Computed values

Task: estimate the r²SCAN result for Cu3Ga2Se6O18 in P21/c, no. 14.
Answer: compression modulus 61 GPa

Task: estimate the r2SCAN+U result for NiLa2Ba2Te2O12 in R-3, no. 148.
Answer: E_form -2.51 eV per atom

Task: estimate the r2SCAN+U+rVV10 result for Ti7Br16 in P21/c, no. 14.
Answer: CBM effective mass 33.00 mₑ

Q: What does r2SCAN+rVV10 give for Y6InAs2Te3 in C2/m?
A: The ρλ figure of merit along the worst transport axis is 44.2 ×10⁻¹⁶ Ω m².

Q: What does r2SCAN+rVV10 give for Gd3MnI3 in P21/m?
A: The volume per atom is 32.6 Å³/atom.

Task: estimate the r2SCAN+rVV10 result for Cu3K2RbSb2 in R-3m, no. 166.
Answer: electron mass m* in the basal (ab) plane 0.30 mₑ and electron effective mass along the c axis 0.89 mₑ

Task: estimate the r²SCAN result for Ru2TaY in Fm-3m, no. 225.
Answer: 450 nm reflectance 51 %, 550 nm reflectance 48 %, 633 nm reflectance 54 % and 650 nm reflectance 56 %

Q: What does r²SCAN give for Sn2AuCa in Cmcm, no. 63?
A: The Im ε_inter at ħω = 0.5 eV is 37, the Im ε_inter at ħω = 0.75 eV is 40, the Im ε_inter at ħω = 1 eV is 34, the Im ε_inter at ħω = 1.25 eV is 24, the Im ε_inter at ħω = 1.5 eV is 22 and the Im ε_inter at ħω = 2 eV is 20.

Task: estimate the r2SCAN+rVV10 result for Pu2ScRb3Te6 in C2/m, no. 12.
Answer: Sc–Te nearest-neighbor distance 2.98 Å, Pu–Te nearest-neighbor distance 3.14 Å and Rb–Te nearest-neighbor distance 3.58 Å

Q: What does r²SCAN give for Al4GaPd3Ca2 in P-4m2, no. 115?
A: The E_form is -0.70 eV per atom.

Q: What does r2SCAN+U give for UYSi2O8 in I-4m2, no. 119?
A: The V_zz at the Y nucleus is 3.50 ×10²¹ V/m² and the asymmetry parameter of the electric field gradient at Y is 0.00.

Task: estimate the r²SCAN result for Sr3Pd6As4P2 in Immm.
Answer: g(E_F) 0.37 per eV per atom